Simulation summary

[r2SCAN] tantalum heminitride (P-31m, no. 162), Au solute, Δμ_i ≤ 0 and vacancy E_f ≥ 0 as the only bounds on the rich limits, no limits from other compounds (remark: this method missed its lab check): Q (V_Ta mechanism, equilibrium, Ta-rich, from the most stable site) = 5.95 eV, equilibrium activation energy Q for diffusion via Ta vacancies in the N-rich limit, measured from its lowest-energy site = 4.41 eV